DFT results

Cu (space group Fm-3m, No. 225), niobium atoms randomly occupying copper lattice sites, concentration of 5.8 per 100 host sites
functional: DFT-PBEsol
RMS atomic displacement from lattice sites: 0.08 Å
peak principal strain w.r.t. the perfect crystal of equal volume, any cell, error up to 2 percentage points: 0.5 %